As measured, GeTe (R3m) has a formation enthalpy of -33.4 kJ/mol (298 K). According to MACE-MPA-0 (machine-learned potential), cubic GeTe has an E_form of -0.1 eV/atom. According to PET-MAD-S 1.6+D3(BJ) (machine-learned potential), SrN3F (No. 11) has an atomic volume of 14 A^3/atom.